Calculated properties

compound  theory  remark  migration barrier of the interstitial B (along [-111]) [eV]  migration barrier of the interstitial B (along [1-45]) [eV]
diffusion of boron along a Σ7 (321)[-111] symmetrical tilt grain boundary in face-centered cubic iridium  RPBE  the same calculation in r2SCAN missed its lab check  0.87  1.69